Computed values

formula & system & functional & remark & Al 2p BE (vs. E$_{F}$, calibrated to one measured line) [eV] \\
\hline
TaN(001)/amorphous Al$_{2}$O$_{3}$/TaN(001) & Al atom (bonded to 3 O at 1.74 to 2.04 Å and 1 N at 1.89 Å; 2.0 Å into the amorphous Al2O3 from the electrode's outer plane) in a stack & PBEsol ΔSCF on r2SCAN geometries & atoms' shifts narrowly missed their lab check; one small model of the interface; the stack has a lower, rebuilt form; the oxide's binding energies are probably too high & 75.25 \\